Calculated properties

formula, symmetry, system, method, remark, result
amorphous InGaZnO4 (cooled at 3 K/ps), -, "O atom (bonded to 2 In and 2 Ga; 2.73 Å from the defect) at an O vacancy holding one H (charge -1; as H on metal; the missing O was bonded to 3 Ga; nearest metals Ga at 1.7 Å, Ga at 2.0 Å, Ga at 2.2 Å, Ga at 3.0 Å and Zn at 3.3 Å)", r2SCAN, "not checked against measurements; a learned potential made the glass; metals trap two of the electrons, and in HSE06 such forms are almost never as stable as charge +1; without the cell's charged background, about 0.2 eV higher per unit of positive charge; with the core hole its sign may differ", "initial-state O 1s core-level shift (CLS) from the mean O binding energy in the defect-free film -0.24 eV; O 1s BE shift (initial state only, same atom, defective minus pristine) 0.23 eV"
α-cristobalite SiO2(101) with 4.9 × 10¹⁴ NH2 cm⁻², -, "etch step (*O)SiF3 + HF(g) + H2O(g) → *OH + H2O(g) + SiF4(g) (HF breaking the last Si-O back bond, with H2O as the proton's relay; once the site has reacted with 2 HF), A_cell = 1.63 nm²", r²SCAN+rVV10, "the surface is metastable, as it has a lower form", bond length d_O–H in the product for the bond formed in the reaction 0.96 Å
wurtzite GaN, P6_3mc, "Mn–Be complex (MnGa–BeGa), charge -1, spin 2, about Cs symmetry, nucleus: Ga with 4 N at 1.93 to 1.95 Å, 3.19 Å from the atom with the most spin, mean of 2 alike", r²SCAN on HSE06 geometries, the isotropic part lacks core polarization; in a test radical the isotropic part was over 25% off the all-electron value, "gallium-69 contact hyperfine constant 12.8 MHz; b(⁶⁹Ga) (axial hf term, A∥ = a + 2b) 0.76 MHz"
amorphous In-Ga-Zn oxide (In:Ga:Zn = 5:1:6), -, "O atom (neighbours In at 2.05 Å (which has 3 O), In at 2.10 Å (6 O), In at 2.19 Å (6 O); 3.58 Å from the defect) at an O vacancy with one H 2.7 Å away (charge 0; as H on metal; the missing O was bonded to 2 In and 2 Zn; the metals nearest to the vacant site are In at 2.0 Å, Zn at 2.0 Å, In at 2.2 Å, Zn at 2.7 Å and Ga at 3.6 Å)", HSE06 on r²SCAN geometries, not checked against measurements; a learned potential made the glass; this form is never the stable one in HSE06, ¹⁷O a_iso -36.6 MHz; smallest-magnitude principal value of the ¹⁷O hyperfine tensor -23.3 MHz; principal ¹⁷O hyperfine coupling constant of intermediate magnitude -23.9 MHz; principal value of A(¹⁷O) with the largest magnitude -62.6 MHz
tetragonal rutile SnO2, -, "Nb–N complex (NbSn–NO), charge-state-specific ground-state geometry", r2SCAN, the pair may not be bound; its two charges lie on unlike sites or axes; not checked against measurements, (+1/0) charge transition level above the VBM 0.57 eV; pressure coefficient of the (+1/0) transition level relative to the valence band maximum -5 meV/GPa; pressure coefficient of EC − ε(+1/0) 59 meV/GPa
"OH/H-terminated Si(100)-(2×1) (one of each per dimer, all OH on the same side of the dimer row)", -, "reaction O-H* + O-Ti(NMe2)3* → (O)2Ti(NMe2)2* + HNMe2 (later ligand exchange; following O-H* + Ti(NMe2)4 → O-Ti(NMe2)3* + HNMe2; the grafted Ti is bonded to one O of the surface), A_cell = 1.18 nm²", r²SCAN+rVV10, the saddle covers only part of the step, ZPE correction to the forward activation energy 0.05 eV
"O-site vacancy in amorphous quaternary In–Sn–Zn–O, In:Sn:Zn = 4:1:1", -, "Fermi energy at EC, chemical potential set by ½O2", HSE06 (relaxed in HSE06), a learned potential made the glass; not checked against measurements, "std. dev. of formation energy over sites, q = +2 0.62 eV"
the reaction Rh(CH2CHCH2)3* → Rh(CH2CHCH2)2* + CH2CHCH2* on Rh(111) precovered with 5.1 H per nm², -, 1.57 nm² cell, optB88-vdW//rev-vdW-DF2, the same calculation in rev-vdW-DF2 missed its lab check on clean surfaces' barriers; DFT didn't follow the whole path, transition-state energy referenced to the vapor-phase reactant -2.23 eV